Computed values

When monoclinic NbW₃S₃Se₄Te in Cm, monoclinic is calculated with LDA, the D(E) averaged from about 0.4 eV below to about 0.4 eV above EF is 0.351 states/eV per atom and the enthalpy of mixing ΔH_mix from the Cm end members W₄S₃Se₄Te and Nb₄S₃Se₄Te is 1.404 meV/atom.

We ran WC on tetragonal La₈Sn₅Pb in I-4, tetragonal and found that its D(E) averaged from about 0.4 eV below to about 0.4 eV above EF is 0.702 states/eV per atom and its enthalpy of mixing ΔH_mix from the I-43d end members La₄Pb₃ and La₄Sn₃ is -0.022 meV/atom.

When fcc Ag is calculated with LDA, the D(E) averaged from about 0.4 eV below to about 0.4 eV above EF is 0.271 states/eV per atom.

We ran GGA-PBE on WMoGeSi3 in P4mm and found that its D(E) averaged from about 0.4 eV below to about 0.4 eV above EF is 0.165 states/eV per atom.

When a Zr substitutional on Sc (Zr_Sc) in B2 ScAl in Pm-3m, cubic (1-in-16 replacement) is calculated with r²SCAN, the D(E) averaged from about 0.4 eV below to about 0.4 eV above EF is 0.473 states/eV per atom.

When monoclinic Ti₂WSi₃Ge₃ in C2, monoclinic is calculated with LAK, the D(E) averaged from about 0.4 eV below to about 0.4 eV above EF is 0.286 states/eV per atom.

When a Ge substitutional on Si (Ge_Si) in Mn5Si3-type Ti₅Si₃ (16.7% Ge doping) is calculated with LDA, the D(E) averaged from about 0.4 eV below to about 0.4 eV above EF is 0.708 states/eV per atom.

We ran r²SCAN on a neutral missing Fe atom (V_Fe) in B2 FeTi (32-atom supercell) and found that its D(E) averaged from about 0.4 eV below to about 0.4 eV above EF is 0.286 states/eV per atom.